According to DFT (r2SCAN), the (0 1 0) surface of iridium silicide (Ir2Si) (#62) (8.0 Å thick layer) has a DOS near EF (about ±0.2 eV) of 0.750 states/eV per atom.
At the hybrid DFT (HSE06) level, barium copper sulfur fluoride(1 0 0) surface (#129) (16.1 Å thick layer) shows a calculated bandgap of 2.68 eV. In experiments on BaCuSF (P4/nmm), the band gap is 3.2 eV (298 K, bulk, undoped).
At the HSE03 level, a sheet of Pb2GeBr6 (P-31m) (2 layers) shows an electron band mass of 0.32 m_e.
At the DFT (r2SCAN) level, Ni2Si (Pmmn) shows a DOS near EF (about ±0.2 eV) of 0.368 states/eV per atom.
According to hybrid DFT (HSE06), CdCs2AsH(1 0 0) surface (#11) (7.2 Å thick layer) has a calculated bandgap of 1.71 eV.
At the DFT (PBEsol) level, the (0 1 0) surface of In-Bi compound In4Bi (#12) (7.0 Å thick layer) shows a surface formation energy of 0.43 J/m2.
At the revTPSS level, rhenium iron silicide (Re4FeSi3) (#140) shows a calculated bandgap of 0.00 eV.
According to DD-r2SCANH, neutral antisite Fe on the Mo sublattice in cesium iron molybdenum oxide (CsFeMo2O8) (#147) (36-atom simulation cell) (remark: not the ground state) has a calculated maximum gap around the Fermi energy of 4.258 eV, a calculated HOMO-LUMO energy gap ΔEHL of 4.258 eV, a total magnetization of the cell of 17 μ_B and a largest on-site spin moment of 4.252 μ_B.
According to DFT (PBEsol), Nb substituting for W in W-Mo-Co compound WMo5Co7 (#160) (1/4 substitution) (remark: doubtful) has a total magnetization of the cell of 5.847 μ_B.
According to r2SCAN+rVV10, LaNiCu2 (P-1) has a DOS near EF (about ±0.2 eV) of 0.529 states/eV per atom.
At the DFT (r2SCAN) level, Al substituting for Ga in Zr-Zn-Ga compound Zr4ZnGa (#97) (1/4 substitution) shows an energy of substitution of 0.44 eV.
According to hybrid DFT (HSE06), the Hf-Rh-Ga compound HfRh2Ga (#123) has a DOS near EF (about ±0.4 eV) of 0.328 states/eV per atom.